First-principles data

Crystal & Space group & Theory & Result \\
\hline
Ge1 I1 O6 Rb1 & P312 & HSE & calculated band gap 4.75 eV \\
Be4 Hf1 Ta1 & P6/mmm & r²SCAN & density 8.98 g/cm³; energy above competing phases 17 meV/atom; cohesive energy 5.14 eV/atom; states at Fermi level 0.35 per eV per atom \\
F3 Mg1 Tl1 & Pm$\bar{3}$m & r²SCAN & shear modulus 42 GPa; Young's modulus 108 GPa \\
Co2 Ga4 Mn1 & R$\bar{3}$m & r²SCAN & density 8.05 g/cm³; energy above competing phases -7 meV/atom; cohesive energy 3.66 eV/atom; states at Fermi level 0.35 per eV per atom \\